Calculated properties

compound; space group; case; method; result
Ga2 N1 P1; -; (110)-oriented film, thickness: approx. 9 Å, indexing: ordered cell, substitution: Sb for outermost P; DFT (PBEsol); ionization potential 5.24 eV
ordered CaGa₁.₅Al₀.₅; Cm; -; PET-OMAD-S (machine-learned potential); lowest optical phonon at the zone centre (negative if imaginary) 90.80 cm⁻¹
ScAl3N4; P-43m; -; r2SCAN+rVV10; volume 11.3 Å³ per atom
AgCu7; I4/mmm; -; MACE-MPA-0 (machine-learned potential); "elastic constant C44 69.64 GPa; Poisson's ratio (Hill average) 0.342; longitudinal speed of sound in a polycrystal 4.511 km/s; transverse speed of sound in a polycrystal 2.211 km/s; elastic Debye temperature 316.0 K"
ordered AlP₀.₈As₀.₂; Cm; -; HSE06 hybrid DFT; "calculated widest gap near the Fermi level 2.192 eV; calculated gap between filled and empty levels 2.192 eV"
Mg2 Rh1 Sr1; R3m; neutral Rh_Mg defect (site 2 of 2), calculated in a cell of 32 atoms; r2SCAN-L; density of states within about 0.4 eV of the Fermi level 0.579 states/eV per atom
Hf1 N4 Nb1 Ti2; P4mm; Cr_Ti defect (site 1 of 2), substituted fraction x = 1/8; PBEsol+DMFT; "largest lasting moment of a d shell in the paramagnet 1.636 μB; largest instantaneous moment of a d shell 2.328 μB"
Cu3 Ge4 Pt1 Sr2; C222; -; SOGGA; density of states within about 0.4 eV of the Fermi level 0.443 states/eV per atom
Cu1 Mo1 Ni2(110) slab; P4/mmm; 3.7 Å thick film; r2SCAN meta-GGA; "mean distance to the nearest neighbour 2.417 Å; distance between the film's outermost nuclei 1.787 Å; shortest distance between two atoms 2.400 Å"
Ag1 Al1 Cd2 S4; I-42m; Ge_Al defect, substituted fraction x = 1/4; SevenNet-0 (machine-learned potential); substitution energy 2.11 eV
Ge2 S3 Se5 Sn2; -; In_Ge defect (next to 2 S and 4 Se) in a sheet, substituted fraction x = 1/4; PBEsol+D3(BJ); "calculated widest gap near the Fermi level 0.422 eV; calculated gap between filled and empty levels 0.000 eV"
C2 Si1 V3; P6₃/mmc; -; r2SCAN meta-GGA; density of states within about 0.4 eV of the Fermi level 0.666 states/eV per atom